{"compound": "Cl_i at the PtSi(110)/Si(111) interface", "system": "0.65×10¹⁴/cm²", "method": "r2SCAN", "remark": "another sort of site lies lower; an idealized interface; this method failed its lab check", "dopant segregation energy (interface minus Si bulk) [eV]": -2.30, "E_seg (relative to bulk PtSi) [eV]": -5.23, "ΔΦBn (doped − undoped) [eV]": 0.08}